Calculated properties

GGA-PBE gives InSe (space group I4/mcm) a volume per atom of 29 Å³/atom. GGA-PBEsol gives Zn<sub>6</sub>PAs<sub>3</sub> (space group R-3m) a volume per atom of 19 Å³/atom. PET-MAD-S 1.6 (machine-learned potential) gives WMoGe<sub>2</sub>Si<sub>2</sub> (space group Amm2) (-0.5% biaxial strain in the (001) plane) a volume per atom of 14 Å³/atom. MACE-MPA-0 (machine-learned potential) gives LiNiO<sub>2</sub> (space group I4<sub>1</sub>/amd) a volume per atom of 9 Å³/atom. SCAN gives SnGeSi<sub>6</sub> (space group P-42m) a volume per atom of 22 Å³/atom. GGA-PBEsol predicts that Fe2ZrSi2 (space group I4/mmm) (-1.2% biaxial strain in the (001) plane) has a volume per atom of 13 Å³/atom. GGA-PBE predicts that In<sub>2</sub>Al<sub>5</sub> (space group R-3m) has a volume per atom of 20 Å³/atom. MACE-MPA-0 (machine-learned potential) gives Pb<sub>2</sub>SiN<sub>4</sub> (space group Imma) a volume per atom of 13 Å³/atom. MACE-MPA-0 (machine-learned potential) predicts that LaYAl<sub>2</sub>O<sub>6</sub> (space group Imm2) has a volume per atom of 11 Å³/atom. GGA-PBE predicts that EuCo<sub>2</sub>Ge<sub>2</sub> (space group I4/mmm) has a volume per atom of 17 Å³/atom. PET-OMat-S (machine-learned potential) gives In<sub>5</sub>Al<sub>2</sub>P<sub>4</sub>As<sub>3</sub> (space group R3m) a volume per atom of 26 Å³/atom. GGA-PBE predicts that Hf3Fe5B2 (space group P4/mbm) has a volume per atom of 12 Å³/atom. GGA-PBE predicts that Mg<sub>4</sub>Cd<sub>3</sub>O<sub>7</sub> (space group R-3m) has a volume per atom of 11 Å³/atom. GGA-PBEsol predicts that VMoN<sub>2</sub> (space group P4/mmm) (at 9 GPa) has a volume per atom of 9 Å³/atom. GGA-PBEsol gives Cd3SSeTe (space group Imm2) a volume per atom of 29 Å³/atom. GFN1-xTB (tight binding) predicts that Al<sub>4</sub>As<sub>3</sub>Sb (space group Cm) has a volume per atom of 22 Å³/atom. GGA-PBEsol predicts that ZnSiN<sub>2</sub> (space group P-6m2) has a volume per atom of 11 Å³/atom. rev-vdW-DF2 predicts that W<sub>3</sub>GeSi<sub>5</sub> (space group Cm) has a volume per atom of 14 Å³/atom. GGA-PBE gives Ti<sub>3</sub>CN<sub>2</sub> (space group C2/c) a volume per atom of 10 Å³/atom. PET-OMat-S (machine-learned potential) predicts that KSbN2O8 (space group R-3) (-1.5% biaxial strain in the (0001) plane) has a volume per atom of 12 Å³/atom. MACE-MPA-0 (machine-learned potential) predicts that CoPt<sub>2</sub>Si<sub>6</sub> (space group Immm) has a volume per atom of 15 Å³/atom. GGA-PBEsol predicts that In<sub>4</sub>NPAs<sub>2</sub> (space group P-42m) has a volume per atom of 24 Å³/atom. GGA-PBE gives Pd<sub>2</sub>GeSi (space group P2<sub>1</sub>/m) (+1.5% uniaxial strain along [010]) a volume per atom of 16 Å³/atom. PET-OMAD-S (machine-learned potential) predicts that SiGe (space group P6<sub>3</sub>mc) (-1.5% biaxial strain in the (11-20) plane) has a volume per atom of 21 Å³/atom.